According to GGA-PBEsol, W-substituted orthorhombic Pca2_1 HfO$_{2}$ (W on 12.5% of cation sites) compensated by vacancies on 6.25% of cation sites (0 GPa, one Hf$_{26}$W$_{4}$O$_{64}$ quasirandom supercell, spatially uniform +P to −P switching, tetragonal pathway) (remark: not checked against measurements; the tetragonal structure is distorted) has a switching barrier of 90.9 meV per formula unit, an energy of the reversed state relative to the start, with the dopants left in place of 39.6 meV per formula unit and a spontaneous polarization (half the charge switched along c) of 51.8 μC/cm².
According to r2SCAN+rVV10, wz-AlN with Y on 8.33% of all cation sites, ordered into alternate cation layers along c (mechanically free, Al$_{44}$Y$_{4}$N$_{48}$ cell, homogeneous polarity inversion along the layered hexagonal pathway) (remark: not checked against measurements) has a switching barrier of 254.0 meV per formula unit and an energy of the reversed state relative to the start, with the dopants left in place of 0.0 meV per formula unit.